Calculated properties

low-density a-InGaZnO₄ model with ρ = 5.53 g·cm⁻³, O atom (bonded to 1 In, 1 Ga and 2 Zn; 3.75 Å from the defect) at interstitial H (charge +1; as a hydroxyl; nearest metals Zn at 2.3 Å, Ga at 2.5 Å, In at 2.6 Å, Zn at 2.8 Å and In at 2.9 Å) by DFT (r2SCAN) (remark: not checked against measurements; a learned potential made the glass; without the cell's charged background, about 0.2 eV higher per unit of positive charge; with the core hole its sign may differ) -> O 1s binding energy shift without final-state effects, relative to the O average in the defect-free film 0.26 eV, initial-state contribution to the O 1s binding energy shift, referenced to the same atom with no defect present 0.00 eV